Calculated properties

Task: estimate the NEVPT2 result for langbeinite (K2Mg2S3O12).
Answer: d–d excitation energy to the ³T_2(F) state of nickel(II) 0.82 eV, position of the ³A_2(³F) → ³T_1(³F) band of Ni²⁺ 1.40 eV and Ni²⁺ ³A_2 → ³T_1(P) transition energy 3.09 eV

Q: What does NEVPT2 give for Cs2Mg2(SO4)3 [P63]?
A: The d–d excitation energy to the ³T_2(F) state of nickel(II) is 0.63 eV, the position of the ³A_2(³F) → ³T_1(³F) band of Ni²⁺ is 1.08 eV and the Ni²⁺ ³A_2 → ³T_1(P) transition energy is 2.86 eV.

Task: estimate the NEVPT2 result for rhombohedral AlLaO3 (ion: Ni2+, site: Al).
Answer: d–d excitation energy to the ³T_2(F) state of nickel(II) 1.49 eV, position of the ³A_2(³F) → ³T_1(³F) band of Ni²⁺ 2.45 eV and Ni²⁺ ³A_2 → ³T_1(P) transition energy 3.97 eV

Task: estimate the NEVPT2 result for geikielite (MgTiO3) [R-3].
Answer: d–d excitation energy to the ³T_2(F) state of nickel(II) 1.01 eV, position of the ³A_2(³F) → ³T_1(³F) band of Ni²⁺ 1.70 eV and Ni²⁺ ³A_2 → ³T_1(P) transition energy 3.31 eV

Task: estimate the NEVPT2 result for sodium magnesium vanadium oxide (NaMgVO4) [R-3, No. 148].
Answer: d–d excitation energy to the ³T_2(F) state of nickel(II) 1.11 eV, position of the ³A_2(³F) → ³T_1(³F) band of Ni²⁺ 1.88 eV and Ni²⁺ ³A_2 → ³T_1(P) transition energy 3.46 eV

Task: estimate the NEVPT2 result for Ca5ZnO6 [C2/m].
Answer: d–d excitation energy to the ³T_2(F) state of nickel(II) 0.80 eV, position of the ³A_2(³F) → ³T_1(³F) band of Ni²⁺ 1.38 eV and Ni²⁺ ³A_2 → ³T_1(P) transition energy 3.03 eV

Task: estimate the NEVPT2 result for MgSO4 [R-3c].
Answer: d–d excitation energy to the ³T_2(F) state of nickel(II) 0.88 eV, position of the ³A_2(³F) → ³T_1(³F) band of Ni²⁺ 1.51 eV and Ni²⁺ ³A_2 → ³T_1(P) transition energy 3.17 eV